DFT results

| formula | symmetry | system | theory | result |
|---|---|---|---|---|
| CuBr-IV | P4/nmm | temperature: 300, bands: hse06, carriers: holes, doping: 19 | AMSET (r2SCAN's bands fitted to HSE06's, with spin-orbit coupling) | ratio of POP to total scattering rate for holes in the pristine crystal at T = 300 K 98 %; Fröhlich scattering rate for holes in the pristine material at 300 K 249.8 per ps; p-type conductivity at p = 10¹⁹ cm⁻³ and 300 K (AMSET) 25 S/cm; AMSET-predicted Seebeck coefficient α at n$_h$ = 10¹⁹ cm⁻³ and T = 300 K 287 μV K⁻¹ |
| CaSnN2 (calcium tin nitride) | #166 | temperature: 300, carriers: holes, doping: 19 | r²SCAN | ratio of POP to total scattering rate for holes in the pristine crystal at T = 300 K 78 %; DP constant for holes 3.0 eV; electronic dielectric constant supplied to AMSET 6.6 |
| ZnBe$_2$S$_3$ | Cmc2$_1$, no. 36 | - | AMSET (r2SCAN's bands fitted to HSE06's, with spin-orbit coupling) | ratio of POP to total scattering rate for holes in the pristine crystal at T = 300 K 89 % |
| NaInS$_2$ | R$\bar{3}$m, no. 166 | temperature: 300, bands: hse06, carriers: holes, doping: 19 | AMSET (r2SCAN's bands fitted to HSE06's, with spin-orbit coupling) | ratio of POP to total scattering rate for holes in the pristine crystal at T = 300 K 87 %; Fröhlich scattering rate for holes in the pristine material at 300 K 118.0 per ps; AMSET-predicted Seebeck coefficient α at n$_h$ = 10¹⁹ cm⁻³ and T = 300 K 453 μV K⁻¹ |